First-principles data

[EOM-CCSD] Rb2CaF4 [I4/mmm]: EOM-CCSD average energy of the F-centre absorption band = 3.26 eV, F-centre transition energy (lowest band component, EOM-CCSD) = 2.99 eV, F-centre absorption band splitting by equation-of-motion CCSD = 0.81 eV
[r²SCAN+rVV10] guanajuatite (Bi2Se3): volumetric mass density = 7.65 g/cm³, crystal binding energy relative to isolated atoms = 3.07 eV atom⁻¹ [experiment: Bi2Se3 (R-3m): density = 7.27 g/cm³ (solid at its melting point), cohesive energy = 2.62 eV per atom (heats of formation)]
[r²SCAN] Hf15VO32 [Im-3m] (remark: the magnetic order is undecided): site magnetic moment (max.) = 0.94 Bohr magnetons, magnetisation μ0M = 0.02 T
[r²SCAN+rVV10] Hg4Se3S [P3221], (0001) surface: surface energy γ = 0.41 J/m2
[r²SCANh] Zn4ThTi5O16 [Cm]: theoretical band-gap energy = 3.39 eV
[r²SCAN] ordered Mg0.75Zn0.25Se [P-43m] (remark: no self-trapped carrier was found): EST (hole) = 0.00 eV
[r²SCAN] (111)-oriented FeNi surface [Fd-3m]: adsorption energy E_ads of F at the r2SCAN level = -1.266 eV
[revTPSS] Y5Pb3 [P6_3/mcm]: cell volume per atom = 28.9 Å^3/atom
[r²SCAN+rVV10] BaPd2Zn3 [P6/mmm]: cell volume per atom = 19.2 Å^3/atom
[r²SCAN+rVV10] Ba3MgSb2O9 [P6_3/mmc]: bulk modulus = 116 GPa
[r²SCAN+rVV10] K2PdF5 [P4/mmm]: bulk modulus = 29 GPa
[r²SCAN] Si31O60(PO4) [C2]: cell volume per atom = 14.4 Å^3/atom